r2SCAN+rVV10 gives ZrNI (R-3m) (at 300 K) a median speed (heat carriers along the worst direction) of 1.7 km/s and a median lifetime (heat carriers along the worst direction) of 150 ps. r2SCAN meta-GGA gives Ge(TeO₃)₂ (P2₁/c) (600 K) a median speed (heat carriers along the worst direction) of 1.3 km/s and a median lifetime (heat carriers along the worst direction) of 9.9 ps. r2SCAN+rVV10 gives orpiment (As₂S₃) (P2₁/c) (600 K) a median speed (heat carriers along the worst direction) of 1.3 km/s and a median lifetime (heat carriers along the worst direction) of 8.5 ps. r2SCAN+U gives RbV(SO₄)₂ (R3̄) (600 K) a median speed (heat carriers along the best direction) of 2.1 km/s and a median lifetime (heat carriers along the best direction) of 0.72 ps. r2SCAN meta-GGA predicts that La₂CuZnAs₂O₂ (P4̄m2) (300 K) has a median speed (heat carriers along the worst direction) of 1.6 km/s and a median lifetime (heat carriers along the worst direction) of 23 ps. r2SCAN meta-GGA gives Cs₂ZrO₃ (Cmcm) (300 K) a median speed (heat carriers along the best direction) of 3.4 km/s and a median lifetime (heat carriers along the best direction) of 0.91 ps. r2SCAN+rVV10 predicts that GaSnON (Pca2₁) (300 K) has a median speed (heat carriers along the best direction) of 2.5 km/s and a median lifetime (heat carriers along the best direction) of 84 ps. r2SCAN+rVV10 predicts that hexagonal GaTe (600 K) has a median speed (heat carriers along the best direction) of 1.5 km/s and a median lifetime (heat carriers along the best direction) of 24 ps. r2SCAN+rVV10 gives 2H-WSe₂ (P6₃/mmc) (600 K) a median speed (heat carriers along the best direction) of 2.2 km/s and a median lifetime (heat carriers along the best direction) of 23 ps. r2SCAN+rVV10 predicts that YPS₄ (P1̄) (600 K) has a median speed (heat carriers along the worst direction) of 1.3 km/s and a median lifetime (heat carriers along the worst direction) of 11 ps. r2SCAN+U+rVV10 predicts that CsTiBr₃ (C2/m) (300 K) has a median speed (heat carriers along the best direction) of 1.2 km/s and a median lifetime (heat carriers along the best direction) of 2.0 ps. r2SCAN+rVV10 predicts that HfSe2 (R-3m) (at 600 K) has a median speed (heat carriers along the worst direction) of 1.5 km/s and a median lifetime (heat carriers along the worst direction) of 32 ps. r2SCAN meta-GGA gives CuWO₄ (P1̄) (300 K) a median speed (heat carriers along the worst direction) of 1.5 km/s and a median lifetime (heat carriers along the worst direction) of 16 ps. r2SCAN+U gives BaFeRhO₆ (P312) (600 K) a median speed (heat carriers along the best direction) of 2.1 km/s and a median lifetime (heat carriers along the best direction) of 2.9 ps. r2SCAN meta-GGA gives Ba₂SnO₂Se₂ (I4/mmm) (300 K) a median speed (heat carriers along the worst direction) of 1.3 km/s and a median lifetime (heat carriers along the worst direction) of 28 ps. r2SCAN meta-GGA gives RbTlMgF₄ (I4mm) (300 K) a median speed (heat carriers along the worst direction) of 1.2 km/s and a median lifetime (heat carriers along the worst direction) of 11 ps. r2SCAN meta-GGA gives GdB3O6 (C2/c) (at 600 K) a median speed (heat carriers along the best direction) of 3.1 km/s and a median lifetime (heat carriers along the best direction) of 0.43 ps. r2SCAN+rVV10 predicts that Rb₂AgVSe₄ (Fddd) (300 K) has a median speed (heat carriers along the worst direction) of 0.89 km/s and a median lifetime (heat carriers along the worst direction) of 5.7 ps. r2SCAN meta-GGA predicts that Ga2(HPO3)3 (P63/m) (at 300 K) has a median speed (heat carriers along the best direction) of 2.8 km/s and a median lifetime (heat carriers along the best direction) of 8.8 ps. r2SCAN+rVV10 gives GeAs (R3m) (300 K) a median speed (heat carriers along the best direction) of 2.0 km/s and a median lifetime (heat carriers along the best direction) of 54 ps. r2SCAN meta-GGA gives NaAlP₂S₆ (Fdd2) (600 K) a median speed (heat carriers along the best direction) of 2.2 km/s and a median lifetime (heat carriers along the best direction) of 4.2 ps. r2SCAN meta-GGA gives AgMgIrF₆ (P3̄1c) (600 K) a median speed (heat carriers along the worst direction) of 1.3 km/s and a median lifetime (heat carriers along the worst direction) of 3.3 ps. r2SCAN meta-GGA gives La₃NS₃ (Pnma) (600 K) a median speed (heat carriers along the best direction) of 1.6 km/s and a median lifetime (heat carriers along the best direction) of 2.8 ps. r2SCAN meta-GGA predicts that Cs₂UO₄ (I4/mmm) (600 K) has a median speed (heat carriers along the best direction) of 1.8 km/s and a median lifetime (heat carriers along the best direction) of 2.8 ps. r2SCAN meta-GGA gives SrRuSbO₆ (P312) (600 K) a median speed (heat carriers along the worst direction) of 1.7 km/s and a median lifetime (heat carriers along the worst direction) of 6.4 ps. r2SCAN+U gives KNiAsO₄ (R3̄) (300 K) a median speed (heat carriers along the best direction) of 2.5 km/s and a median lifetime (heat carriers along the best direction) of 16 ps. r2SCAN meta-GGA gives NaHoS₂ (R3̄m) (600 K) a median speed (heat carriers along the worst direction) of 1.9 km/s and a median lifetime (heat carriers along the worst direction) of 12 ps. r2SCAN+rVV10 gives MnHfSe₄ (P2/m) (600 K) a median speed (heat carriers along the best direction) of 1.8 km/s and a median lifetime (heat carriers along the best direction) of 7.8 ps. r2SCAN+rVV10 gives o'-P₂O₅ (300 K) a median speed (heat carriers along the best direction) of 3.4 km/s and a median lifetime (heat carriers along the best direction) of 3.6 ps. r2SCAN meta-GGA gives Rb4ThO4 (C2/m) (at 300 K) a median speed (heat carriers along the worst direction) of 1.1 km/s and a median lifetime (heat carriers along the worst direction) of 17 ps. r2SCAN+rVV10 gives BaAl₂Se₄ (Cccm) (600 K) a median speed (heat carriers along the best direction) of 1.5 km/s and a median lifetime (heat carriers along the best direction) of 4.2 ps. r2SCAN+rVV10 predicts that Rb₂PoSe₄ (C2/m) (300 K) has a median speed (heat carriers along the worst direction) of 0.76 km/s and a median lifetime (heat carriers along the worst direction) of 6.9 ps.